CaCu3Si2 (space group C2/m)
functional: r2SCAN meta-GGA
permittivity at 633 nm (ε1): -7.1
permittivity at 633 nm (ε2): 11

Sc3Cu2Ag (space group P4/mmm)
functional: r2SCAN meta-GGA
permittivity at 633 nm (ε1): -2.7
permittivity at 633 nm (ε2): 7.1